First-principles data

formula; space group; case; functional; remark; result
orthorhombic GeSn; Imm2, orthorhombic; -; DFT-r2SCAN; -; lowest zone-center optical phonon frequency (negative if imaginary) 37.83 cm-1
monoclinic CdHgMgS3; Cm, monoclinic; -; DFT (LDA); -; calculated lowest direct band-gap energy E_dir 0.996 eV
tetragonal MgS2Zn; P-4m2, tetragonal; -; WC; doubtful: it includes the strain energy of another functional's geometry; energy relative to the R3m phase -3.90 meV per atom
hexagonal CGaNbZr; P-6m2, hexagonal; -; HISS; -; volume per atom 15 Å³/atom
tetragonal NiPd2Ta; P4/mmm, tetragonal; -3.6% biaxial strain in the (001) plane; DFT-PBEsol; -; net spin moment 0.1 μ_B/atom
orthorhombic GaInTe3; Cmc2_1, orthorhombic; -; r2SCAN+D3(BJ); -; "theoretical density 5.848 g/cm^3; mean NN distance 2.674 Å; lattice parameter a 4.230 Å; b-axis lattice constant 21.88 Å; lattice constant c 6.963 Å; average distance from Te to the nearest atom 2.631 Å"
orthorhombic AlN3Sc2; Immm, orthorhombic; -; DFT-PBEsol; -; "G_Hill 159.3 GPa; polycrystalline Young's modulus (Hill) 385.7 GPa; VRH Poisson's ratio 0.210; longitudinal wave velocity of the polycrystalline aggregate 10.10 km s⁻¹; aggregate shear-wave velocity VS 6.115 km s⁻¹"
Hf3NbPd8; C2/m; on the lattice of NbV3Pd8; BEEF-vdW; -; density of electronic states g(E) within roughly 0.4 eV on either side of the Fermi level 0.575 states/eV per atom